Relaxed structures from a DFT study of interstitial Pd at the Frank partial of interstitial type in Si (Fd-3m)

They can include metastable forms and reference structures, such as a clean host or a free molecule. Learned potentials proposed many of the starting structures, and made any amorphous part.

The defect in the dipole's cell (PdSi624), relaxed in r2SCAN:
625
Lattice="20.0514 -20.3168 -0.0005 20.2121 20.3168 -0.0013 0 0 15.3992" pbc="T T T"
Si 25.356 -12.398 0.018
Si 18.646 -9.761 0.016
Si 14.118 -9.159 0.001
Si 20.894 -9.015 0.037
Si 14.134 -6.768 0.04
Si 25.547 6.839 0.011
Si 18.799 9.021 0.036
Si 21.046 9.774 0.014
Si 14.339 12.394 0.018
Si 25.37 -10.056 0.055
Si 27.655 -9.531 0.098
Si 27.651 -7.152 0.112
Si 20.916 -6.665 0.076
Si 29.922 -6.596 0.114
Si 23.194 -5.982 0.095
Si 16.368 -5.897 0.065
Si 29.948 -4.215 0.14
Si 23.232 -3.608 0.133
Si 16.381 -3.518 0.115
Si 11.799 -2.808 0.118
Si 18.659 -2.738 0.125
Si 21.036 2.751 0.123
Si 27.898 2.873 0.103
Si 23.313 3.536 0.115
Si 16.453 3.603 0.137
Si 23.328 5.921 0.06
Si 16.496 5.979 0.097
Si 9.777 6.559 0.129
Si 18.775 6.67 0.075
Si 12.043 7.138 0.116
Si 12.04 9.518 0.099
Si 14.324 10.051 0.056
Si 25.514 -2.905 0.154
Si 25.457 -0.485 0.247
Si 18.709 -0.366 0.19
Si 20.984 0.378 0.189
Si 14.166 2.894 0.165
Si 9.758 4.163 0.175
Si 14.175 0.473 0.277
Si 11.914 -0.293 0.424
Si 27.684 0.277 0.362
Si 8.299 -1.335 1.472
Si 31.292 1.334 1.542
Si 6.012 -1.133 1.597
Si 33.611 1.155 1.626
Si 35.844 -1.939 1.741
Si 33.732 -1.109 1.666
Si 5.951 1.128 1.654
Si 3.84 1.957 1.74
Si 37.803 1.979 1.739
Si 22.087 18.353 1.733
Si 19.739 -19.146 1.753
Si 17.558 -15.996 1.838
Si 6.384 -4.76 1.839
Si 8.503 -3.63 1.838
Si 31.184 3.666 1.84
Si 33.308 4.789 1.838
Si 22.129 16.012 1.834
Si 19.94 19.16 1.752
Si 24.116 -16.061 1.869
Si 19.752 -15.206 1.855
Si 26.441 -13.254 1.943
Si 13.084 -13.199 1.864
Si 19.75 -12.875 1.897
Si 15.267 -12.228 1.886
Si 21.985 -12.15 1.918
Si 15.274 -9.87 1.923
Si 10.813 -9.556 1.887
Si 17.501 -9.018 1.944
Si 10.855 -7.181 1.884
Si 33.333 -4.742 1.898
Si 35.623 -4.241 1.87
Si 6.361 4.739 1.897
Si 26.708 6.139 1.93
Si 28.852 7.254 1.877
Si 22.195 9.037 1.942
Si 28.887 9.623 1.88
Si 24.42 9.901 1.92
Si 17.706 12.155 1.918
Si 24.429 12.256 1.884
Si 19.939 12.886 1.895
Si 26.613 13.231 1.863
Si 13.255 13.25 1.942
Si 19.935 15.217 1.854
Si 28.74 -10.445 2.028
Si 22.004 -9.816 1.959
Si 24.28 -9.195 1.982
Si 31.005 -7.507 2.036
Si 24.298 -6.835 2.017
Si 17.517 -6.655 1.986
Si 26.578 -6.224 2.04
Si 12.978 -6.024 1.968
Si 19.779 -5.884 2.004
Si 12.967 -3.589 2.033
Si 19.811 -3.518 2.045
Si 15.228 -2.734 2.048
Si 24.478 2.762 2.046
Si 19.884 3.531 2.045
Si 26.699 3.73 1.994
Si 19.917 5.895 2.003
Si 13.109 6.205 2.045
Si 22.178 6.675 1.982
Si 15.389 6.825 2.019
Si 8.694 7.493 2.039
Si 15.411 9.188 1.983
Si 17.685 9.819 1.959
Si 10.957 10.434 2.028
Si 26.605 -3.821 2.071
Si 28.911 -3.287 2.101
Si 22.099 -2.791 2.064
Si 22.129 -0.409 2.121
Si 17.57 0.422 2.122
Si 17.596 2.799 2.064
Si 10.792 3.156 2.134
Si 13.071 3.799 2.08
Si 15.304 -0.339 2.175
Si 24.399 0.352 2.174
Si 10.877 0.719 2.424
Pd 28.306 1.398 2.393
Si 28.899 -0.951 2.559
Si 8.825 -0.065 3.334
Si 30.883 -0.002 3.409
Si 5.034 -1.922 3.544
Si 32.593 -1.615 3.61
Si 2.879 -1.155 3.648
Si 7.151 1.598 3.574
Si 34.633 1.937 3.556
Si 20.753 -18.342 3.682
Si 36.842 -1.143 3.669
Si 2.84 1.157 3.664
Si 36.792 1.171 3.651
Si 18.928 18.356 3.681
Si 20.829 -16.001 3.776
Si 23.046 -15.264 3.797
Si 16.462 -15.23 3.768
Si 23.076 -12.951 3.84
Si 16.428 -12.908 3.809
Si 18.64 -12.103 3.826
Si 11.969 -10.194 3.816
Si 9.707 -6.533 3.801
Si 5.18 -4.211 3.755
Si 9.726 -4.144 3.787
Si 32.257 -3.893 3.825
Si 7.444 3.882 3.819
Si 34.507 4.23 3.756
Si 30.019 4.319 3.781
Si 30.028 6.666 3.803
Si 32.156 7.773 3.795
Si 27.74 10.261 3.814
Si 21.05 12.115 3.824
Si 27.783 12.624 3.793
Si 23.261 12.928 3.806
Si 16.615 12.959 3.84
Si 23.224 15.248 3.765
Si 16.643 15.274 3.797
Si 18.858 16.014 3.774
Si 25.356 -12.396 3.869
Si 25.371 -10.054 3.906
Si 18.643 -9.764 3.867
Si 27.656 -9.527 3.95
Si 14.127 -9.146 3.852
Si 20.89 -9.021 3.887
Si 14.138 -6.759 3.891
Si 20.911 -6.673 3.926
Si 23.186 -5.996 3.946
Si 16.372 -5.893 3.915
Si 27.931 3.159 3.93
Si 23.332 5.919 3.91
Si 16.496 5.979 3.947
Si 18.775 6.67 3.925
Si 25.563 6.806 3.885
Si 18.799 9.021 3.886
Si 25.577 9.196 3.851
Si 21.046 9.774 3.865
Si 14.323 10.052 3.907
Si 14.338 12.395 3.87
Si 27.654 -7.147 3.965
Si 29.925 -6.585 3.984
Si 29.947 -4.197 4.034
Si 23.222 -3.628 3.984
Si 16.384 -3.515 3.966
Si 25.501 -2.94 4.013
Si 11.799 -2.809 3.969
Si 18.661 -2.737 3.975
Si 18.711 -0.365 4.038
Si 20.987 0.378 4.037
Si 21.038 2.751 3.973
Si 14.166 2.894 4.015
Si 23.315 3.537 3.959
Si 16.453 3.604 3.987
Si 9.757 4.163 4.025
Si 9.777 6.559 3.979
Si 12.042 7.138 3.967
Si 12.04 9.518 3.95
Si 25.481 -0.541 4.126
Si 14.174 0.473 4.127
Si 11.914 -0.293 4.274
Si 27.759 0.028 4.321
Si 8.299 -1.334 5.322
Si 31.382 1.344 5.342
Si 6.011 -1.132 5.447
Si 33.765 -1.115 5.538
Si 5.95 1.129 5.504
Si 33.671 1.147 5.469
Si 19.738 -19.145 5.602
Si 35.868 -1.949 5.606
Si 3.84 1.957 5.589
Si 37.802 1.98 5.585
Si 22.086 18.354 5.582
Si 19.939 19.161 5.602
Si 24.117 -16.061 5.719
Si 17.558 -15.995 5.688
Si 19.753 -15.204 5.705
Si 13.085 -13.203 5.719
Si 19.752 -12.874 5.747
Si 15.266 -12.229 5.739
Si 10.81 -9.562 5.742
Si 10.854 -7.185 5.738
Si 6.384 -4.76 5.689
Si 35.627 -4.248 5.722
Si 8.503 -3.629 5.689
Si 31.187 3.657 5.675
Si 6.361 4.739 5.747
Si 33.308 4.785 5.691
Si 28.842 7.236 5.741
Si 28.883 9.611 5.743
Si 24.429 12.257 5.735
Si 19.938 12.886 5.745
Si 26.612 13.232 5.714
Si 19.935 15.218 5.703
Si 22.128 16.013 5.684
Si 26.441 -13.253 5.793
Si 21.987 -12.147 5.768
Si 15.273 -9.871 5.775
Si 22.007 -9.813 5.809
Si 24.283 -9.189 5.834
Si 17.501 -9.018 5.796
Si 17.517 -6.656 5.837
Si 12.977 -6.026 5.82
Si 33.334 -4.743 5.753
Si 26.72 6.064 5.818
Si 22.18 6.673 5.832
Si 22.195 9.035 5.792
Si 15.411 9.188 5.834
Si 17.685 9.82 5.808
Si 24.42 9.901 5.772
Si 17.705 12.155 5.768
Si 13.256 13.25 5.798
Si 28.741 -10.445 5.879
Si 31.006 -7.51 5.895
Si 24.304 -6.827 5.869
Si 26.587 -6.214 5.895
Si 19.778 -5.885 5.855
Si 26.622 -3.809 5.931
Si 12.966 -3.591 5.884
Si 19.81 -3.52 5.897
Si 22.098 -2.794 5.913
Si 15.228 -2.735 5.898
Si 24.475 2.741 5.881
Si 17.597 2.798 5.914
Si 19.885 3.53 5.894
Si 26.728 3.624 5.896
Si 13.071 3.799 5.93
Si 19.918 5.894 5.852
Si 13.109 6.205 5.895
Si 15.389 6.825 5.869
Si 8.694 7.493 5.889
Si 10.958 10.432 5.881
Si 28.906 -3.182 5.996
Si 22.124 -0.414 5.969
Si 15.304 -0.34 6.024
Si 24.392 0.34 6.019
Si 17.571 0.422 5.97
Si 10.792 3.156 5.984
Si 28.839 -0.76 6.333
Si 10.875 0.72 6.274
Si 8.824 -0.064 7.184
Si 30.877 0.079 7.214
Si 5.033 -1.921 7.394
Si 32.546 -1.59 7.444
Si 7.149 1.598 7.424
Si 34.65 1.941 7.411
Si 20.752 -18.342 7.532
Si 2.878 -1.154 7.498
Si 36.855 -1.141 7.529
Si 2.839 1.158 7.513
Si 36.805 1.172 7.505
Si 18.938 18.355 7.538
Si 20.829 -16 7.625
Si 23.046 -15.264 7.647
Si 16.466 -15.226 7.619
Si 5.18 -4.21 7.605
Si 9.726 -4.143 7.637
Si 29.972 4.17 7.631
Si 34.511 4.234 7.607
Si 29.991 6.564 7.65
Si 32.125 7.726 7.645
Si 27.782 12.627 7.645
Si 23.224 15.249 7.614
Si 16.645 15.271 7.649
Si 18.86 16.013 7.625
Si 23.077 -12.951 7.69
Si 16.432 -12.905 7.66
Si 25.357 -12.395 7.719
Si 18.644 -12.099 7.676
Si 11.956 -10.227 7.666
Si 18.649 -9.758 7.717
Si 14.116 -9.162 7.703
Si 20.897 -9.011 7.737
Si 14.133 -6.77 7.741
Si 9.706 -6.532 7.652
Si 32.249 -3.878 7.672
Si 7.444 3.882 7.668
Si 25.562 6.804 7.737
Si 18.799 9.021 7.735
Si 25.578 9.195 7.7
Si 21.046 9.774 7.714
Si 27.737 10.265 7.667
Si 21.05 12.115 7.673
Si 14.339 12.394 7.723
Si 23.26 12.928 7.655
Si 16.616 12.957 7.692
Si 25.372 -10.053 7.756
Si 27.657 -9.526 7.8
Si 27.655 -7.146 7.817
Si 20.921 -6.661 7.776
Si 29.922 -6.574 7.833
Si 23.2 -5.974 7.796
Si 16.367 -5.898 7.765
Si 23.243 -3.598 7.835
Si 16.381 -3.518 7.816
Si 11.798 -2.809 7.818
Si 18.658 -2.739 7.825
Si 21.042 2.749 7.82
Si 27.906 2.822 7.817
Si 23.323 3.529 7.805
Si 16.452 3.603 7.835
Si 23.333 5.913 7.758
Si 16.496 5.979 7.796
Si 9.777 6.559 7.829
Si 18.775 6.67 7.774
Si 12.042 7.137 7.817
Si 12.04 9.517 7.802
Si 14.324 10.052 7.758
Si 29.94 -4.182 7.882
Si 25.53 -2.891 7.863
Si 18.709 -0.367 7.888
Si 20.985 0.376 7.886
Si 14.166 2.893 7.864
Si 9.757 4.163 7.874
Si 25.522 -0.468 7.975
Si 14.173 0.473 7.976
Si 11.913 -0.294 8.123
Si 27.783 0.299 8.142
Si 8.299 -1.334 9.171
Si 31.388 1.351 9.199
Si 6.011 -1.132 9.296
Si 33.675 1.148 9.315
Si 35.847 -1.946 9.448
Si 33.739 -1.114 9.374
Si 5.948 1.129 9.354
Si 3.836 1.957 9.441
Si 37.808 1.982 9.44
Si 22.089 18.355 9.435
Si 19.743 -19.144 9.455
Si 17.561 -15.993 9.538
Si 6.383 -4.758 9.54
Si 8.502 -3.628 9.538
Si 31.189 3.653 9.537
Si 33.307 4.785 9.54
Si 22.128 16.015 9.533
Si 19.943 19.162 9.458
Si 24.117 -16.061 9.569
Si 19.755 -15.203 9.555
Si 26.442 -13.253 9.643
Si 13.081 -13.205 9.567
Si 19.755 -12.872 9.597
Si 15.264 -12.229 9.587
Si 21.989 -12.145 9.618
Si 15.272 -9.872 9.624
Si 10.808 -9.569 9.589
Si 17.501 -9.018 9.645
Si 10.854 -7.191 9.586
Si 33.331 -4.734 9.6
Si 35.626 -4.247 9.571
Si 6.361 4.739 9.597
Si 28.841 7.217 9.584
Si 22.195 9.034 9.641
Si 28.886 9.598 9.587
Si 24.419 9.9 9.619
Si 17.706 12.153 9.618
Si 24.428 12.257 9.583
Si 19.939 12.886 9.595
Si 26.61 13.234 9.564
Si 13.253 13.256 9.645
Si 19.936 15.217 9.553
Si 28.741 -10.445 9.728
Si 22.01 -9.81 9.659
Si 24.285 -9.184 9.683
Si 31.004 -7.503 9.742
Si 24.307 -6.821 9.718
Si 17.518 -6.656 9.686
Si 26.588 -6.205 9.743
Si 12.976 -6.029 9.669
Si 19.78 -5.883 9.704
Si 12.965 -3.593 9.733
Si 19.811 -3.519 9.745
Si 15.226 -2.736 9.747
Si 24.471 2.748 9.742
Si 19.886 3.53 9.741
Si 26.731 3.61 9.729
Si 19.917 5.894 9.701
Si 26.72 6.053 9.661
Si 13.11 6.202 9.744
Si 22.179 6.67 9.679
Si 15.389 6.824 9.718
Si 8.694 7.493 9.739
Si 15.411 9.187 9.684
Si 17.685 9.818 9.658
Si 10.957 10.436 9.73
Si 26.624 -3.797 9.779
Si 28.903 -3.155 9.835
Si 22.099 -2.789 9.763
Si 22.123 -0.412 9.818
Si 17.566 0.421 9.818
Si 17.597 2.798 9.762
Si 10.792 3.156 9.833
Si 13.071 3.797 9.78
Si 15.301 -0.341 9.873
Si 24.391 0.35 9.869
Si 28.815 -0.713 10.14
Si 10.877 0.719 10.123
Si 8.825 -0.064 11.033
Si 30.861 0.079 11.06
Si 5.036 -1.919 11.244
Si 32.536 -1.586 11.292
Si 2.882 -1.154 11.35
Si 7.15 1.598 11.273
Si 34.647 1.94 11.263
Si 20.75 -18.341 11.387
Si 36.841 -1.143 11.373
Si 2.837 1.158 11.367
Si 36.802 1.171 11.355
Si 18.928 18.356 11.384
Si 20.831 -16 11.475
Si 23.047 -15.263 11.496
Si 16.466 -15.227 11.468
Si 16.431 -12.905 11.508
Si 23.078 -12.95 11.54
Si 18.643 -12.099 11.525
Si 11.954 -10.228 11.515
Si 9.706 -6.535 11.5
Si 5.178 -4.207 11.454
Si 9.726 -4.145 11.485
Si 32.249 -3.874 11.521
Si 7.444 3.882 11.518
Si 29.966 4.171 11.484
Si 34.511 4.232 11.456
Si 29.988 6.563 11.5
Si 32.123 7.724 11.494
Si 25.577 9.191 11.544
Si 27.739 10.258 11.511
Si 21.049 12.114 11.523
Si 27.783 12.622 11.491
Si 23.257 12.933 11.501
Si 16.616 12.957 11.54
Si 16.645 15.271 11.497
Si 23.222 15.252 11.462
Si 18.86 16.013 11.474
Si 25.357 -12.394 11.568
Si 25.373 -10.052 11.605
Si 18.648 -9.759 11.566
Si 27.658 -9.525 11.649
Si 14.115 -9.163 11.551
Si 20.897 -9.011 11.586
Si 14.132 -6.771 11.59
Si 20.921 -6.66 11.625
Si 23.2 -5.973 11.645
Si 16.367 -5.899 11.614
Si 23.328 5.916 11.609
Si 16.496 5.978 11.646
Si 18.774 6.669 11.623
Si 25.561 6.798 11.578
Si 18.798 9.021 11.585
Si 12.041 9.514 11.647
Si 21.045 9.773 11.562
Si 14.324 10.053 11.606
Si 14.338 12.396 11.57
Si 27.654 -7.143 11.664
Si 29.919 -6.563 11.677
Si 29.937 -4.165 11.723
Si 23.241 -3.597 11.685
Si 16.38 -3.519 11.664
Si 25.528 -2.889 11.711
Si 11.798 -2.81 11.668
Si 18.657 -2.739 11.673
Si 18.702 -0.367 11.734
Si 20.973 0.378 11.729
Si 21.035 2.751 11.671
Si 27.895 2.828 11.669
Si 14.166 2.893 11.714
Si 23.313 3.534 11.659
Si 16.453 3.603 11.685
Si 9.757 4.162 11.724
Si 9.777 6.558 11.679
Si 12.043 7.135 11.665
Si 25.515 -0.466 11.824
Si 14.174 0.472 11.826
Si 11.913 -0.294 11.973
Si 27.775 0.301 11.987
Si 8.301 -1.333 13.02
Si 6.013 -1.132 13.147
Si 31.379 1.35 13.052
Si 33.728 -1.114 13.226
Si 5.951 1.129 13.204
Si 33.666 1.148 13.166
Si 19.733 -19.145 13.308
Si 35.839 -1.945 13.297
Si 3.841 1.957 13.29
Si 37.795 1.98 13.297
Si 22.087 18.354 13.283
Si 19.94 19.161 13.303
Si 24.117 -16.061 13.419
Si 17.56 -15.994 13.387
Si 19.755 -15.204 13.404
Si 13.083 -13.203 13.414
Si 19.753 -12.873 13.446
Si 15.265 -12.229 13.436
Si 10.809 -9.567 13.438
Si 10.855 -7.189 13.434
Si 6.384 -4.758 13.386
Si 33.334 -4.736 13.447
Si 35.627 -4.247 13.419
Si 8.503 -3.628 13.387
Si 31.193 3.655 13.384
Si 6.361 4.738 13.446
Si 33.31 4.787 13.389
Si 28.84 7.223 13.433
Si 28.885 9.602 13.435
Si 24.425 12.265 13.426
Si 19.939 12.886 13.445
Si 26.611 13.235 13.409
Si 19.935 15.217 13.403
Si 22.128 16.013 13.384
Si 26.441 -13.254 13.492
Si 21.987 -12.146 13.467
Si 15.272 -9.872 13.473
Si 22.009 -9.811 13.508
Si 24.284 -9.186 13.532
Si 17.5 -9.018 13.494
Si 17.516 -6.657 13.535
Si 12.977 -6.028 13.518
Si 26.714 6.067 13.508
Si 22.177 6.673 13.53
Si 22.193 9.036 13.49
Si 15.411 9.187 13.532
Si 17.685 9.819 13.508
Si 24.414 9.912 13.458
Si 17.706 12.155 13.468
Si 13.254 13.254 13.493
Si 28.74 -10.447 13.576
Si 31.006 -7.514 13.577
Si 24.305 -6.823 13.567
Si 26.586 -6.209 13.591
Si 19.778 -5.884 13.553
Si 26.621 -3.801 13.624
Si 12.966 -3.592 13.582
Si 19.808 -3.521 13.594
Si 22.094 -2.791 13.611
Si 15.227 -2.736 13.597
Si 24.461 2.749 13.594
Si 17.596 2.798 13.613
Si 19.883 3.53 13.593
Si 26.715 3.628 13.569
Si 13.072 3.798 13.63
Si 19.916 5.894 13.552
Si 13.11 6.204 13.594
Si 15.39 6.824 13.568
Si 8.694 7.492 13.588
Si 10.958 10.429 13.573
Si 28.901 -3.159 13.681
Si 22.102 -0.413 13.66
Si 15.303 -0.341 13.724
Si 17.57 0.421 13.67
Si 24.358 0.35 13.703
Si 10.792 3.156 13.683
Si 28.822 -0.712 13.984
Si 10.877 0.72 13.973
Si 8.826 -0.065 14.884
Si 30.851 0.083 14.923
Si 5.035 -1.922 15.093
Si 32.523 -1.588 15.143
Si 7.152 1.598 15.124
Si 34.618 1.938 15.126
Si 20.753 -18.343 15.233
Si 2.88 -1.155 15.198
Si 36.844 -1.142 15.217
Si 2.84 1.157 15.214
Si 36.781 1.171 15.212
Si 18.93 18.356 15.231
Si 20.829 -16.001 15.325
Si 23.046 -15.264 15.346
Si 16.466 -15.228 15.317
Si 9.706 -6.53 15.348
Si 5.181 -4.211 15.304
Si 9.726 -4.142 15.334
Si 29.976 4.189 15.326
Si 34.51 4.233 15.306
Si 29.998 6.579 15.347
Si 32.13 7.733 15.341
Si 27.782 12.631 15.338
Si 23.224 15.248 15.314
Si 16.643 15.274 15.348
Si 18.858 16.014 15.324
Si 23.076 -12.952 15.389
Si 16.431 -12.906 15.357
Si 18.642 -12.101 15.374
Si 11.958 -10.221 15.364
Si 32.253 -3.881 15.369
Si 7.445 3.882 15.368
Si 25.569 9.219 15.383
Si 27.737 10.271 15.356
Si 21.05 12.115 15.373
Si 23.261 12.927 15.354
Si 16.615 12.959 15.39
